According to PBEsol, Ca4Pt4AlCd (Pmmn) (2 + 2 superlattice) has a density of states within about 0.4 eV of the Fermi level of 0.418 states/eV per atom.
According to HSE06, AuAgRb2C4 (Pmmm) ((1+1) SL) has a hole mass (harmonic mean over directions) of 0.774 m_e.
According to PBEsol, CeKCsI5Br (Cm) ((1+1) SL) has a formation energy of -1.58 eV/atom.
At the MACE-MPA-0 (machine-learned potential) level, PtCo3 (I4/mmm) shows a shear modulus (Hill average) of 113.7 GPa, a Young's modulus (Hill average) of 292.0 GPa, an elastic constant C11 of 329.2 GPa, an elastic constant C12 of 176.6 GPa, an elastic constant C13 of 168.0 GPa and an elastic constant C33 of 348.4 GPa.
According to PBEsol+DMFT, NbTaS4 (R3m) ((1+1) SL) has a largest lasting moment of a d shell in the paramagnet of 0.144 μB, a largest instantaneous moment of a d shell of 1.671 μB and a mass enhancement of the quasiparticles of 1.045.
According to PBEsol, TaCuNiPd (Pmm2) (2 + 2 superlattice) has a calculated band gap of 0.00 eV.
At the HSE06 level, Rh3Ir3Pu2B4 (P6/mmm) ((1+1) SL) (remark: doubtful: differences from other cells or methods may come from unequal k-meshes, smearings or other settings) shows a magnetic moment of 0.92 μB/atom.
At the PBEsol+DMFT level, Ti2Ru3BiSb (R3m) (1 + 1 superlattice) shows a calculated band gap of 0.39 eV.
According to SOGGA, Sn2Ca3Sr3O (P-3m1) ((2+2) SL) has a formation energy of -1.04 eV/atom.
According to PBEsol, Li2Au2Ni (P4/mmm) (1 + 1 superlattice) has a volume of 13.8 Å³/atom.
At the SG4 level, Au3InBi2 (I4/mmm) shows a density of states within about 0.4 eV of the Fermi level of 0.497 states/eV per atom.
At the PBEsol level, VLaN2 (P4/mmm) shows an elastic constant C33 of 242.0 GPa, an elastic constant C44 of 114.3 GPa, a highest zone-centre vibration of the computed cell of 531.7 cm⁻¹, a Poisson's ratio (Hill average) of 0.220, a longitudinal speed of sound in a polycrystal of 7.292 km/s and a transverse speed of sound in a polycrystal of 4.370 km/s.
According to RPA@r2SCAN, NbMoB4 (P6/mmm) (1 + 1 superlattice) has a formation energy of -0.50 eV/atom.
According to HISS, Ga2AlAuLa (Imm2) has a calculated band gap of 0.00 eV.
At the vdW-DF-cx level, VPdPt (Pmmm) (1 + 1 superlattice) (remark: doubtful: it includes the strain energy of another functional's geometry) shows a formation energy of -0.44 eV/atom.
At the PET-OMat-S (machine-learned potential) level, Ni4MoV (Pmmm) ((1+1) SL) shows a volume of 11.9 Å³/atom.